Simulation summary

freestanding (101)-oriented ZrO$_2$ thin film 8 cation layers thick, cut from the ferroelectric orthorhombic Pca2_1 phase, polar c axis, coverage of 4 H$_2$O per 37 Å² on each face | r2SCAN+rVV10 (remark: not checked against measurements; it may have no barrier to the lower form; only metastable) | effective coordination number CN_eff for cation plane 1, starting from the surface with positive polarization charge 6.4 | effective coordination number CN_eff for cation plane 2, starting from the surface with positive polarization charge 6.4 | effective coordination number CN_eff for cation plane 3, starting from the surface with positive polarization charge 6.5 | effective coordination number CN_eff for cation plane 4, starting from the surface with positive polarization charge 6.3 | effective coordination number CN_eff for cation plane 5, starting from the surface with positive polarization charge 6.5 | effective coordination number CN_eff for cation plane 6, starting from the surface with positive polarization charge 6.3
free-standing (100) slab of antipolar orthorhombic (Pbca) HfO$_2$ with 6 cation layers, orientation given for a 10.0 × 5.2 × 5.0 Å bulk cell, uncapped film at its equilibrium in-plane lattice constants, areas referred to the as-cut film | r2SCAN+rVV10 (remark: not checked against measurements) | effective coordination number (ECoN) of cation layer 1, counted from the surface (average of the two surfaces) 5.4 | effective coordination number (ECoN) of cation layer 2, counted from the surface (average of the two surfaces) 6.8 | effective coordination number (ECoN) of cation layer 3, counted from the surface (average of the two surfaces) 6.9